Simulation summary

When the reaction [C6H6N]* + GaMe3 → Me* + [C6H6N]GaMe2 (GaMe3 = trimethylgallium) at a full inhibitor layer of aniline (bound by aniline + OH* → C6H6N* + H2O; 4.2 per nm²), less one molecule per cell, on amorphous HfO2 with 6.7 OH per nm² (1.19 nm² cell) is calculated with ωB97M-V//r2SCAN+rVV10 (remark: not checked against measurements; from a constrained structure, not a true saddle; one patch of a glass that a learned potential made; the products lie above the transition state), the transition-state energy relative to the separated reactants is 0.28 eV.